DFT results

Q: What does PBE+D3 give for a 2D form of SnS<sub>2</sub>?
A: The conduction band minimum below the vacuum level is 5.21 eV.

Task: estimate the PBEsol result for a 2D form of Hf<sub>3</sub>S<sub>4</sub>Se<sub>2</sub> (-0.75% biaxial strain in its plane).
Answer: conduction band minimum below the vacuum level 5.09 eV

Q: What does PBE give for a 2D form of Bi<sub>2</sub>S<sub>3</sub>?
A: The conduction band minimum below the vacuum level is 5.35 eV.

Task: estimate the PBE+D3(BJ) result for a 2D form of SnAsSe.
Answer: conduction band minimum below the vacuum level 4.01 eV